c-Si, platinum interstitial, charge +1, spin 1/2, about C2h symmetry, nucleus: Si with 4 Si at 2.34 to 2.36 Å, 2.34 Å from the atom with the most spin, mean of 2 alike / r²SCAN on HSE06 geometries (remark: probably depends on the cell's size; the isotropic part lacks core polarization) / A_iso(²⁹Si) 2.03 MHz / ²⁹Si anisotropic hyperfine parameter b (with A∥ = a + 2b) -1.02 MHz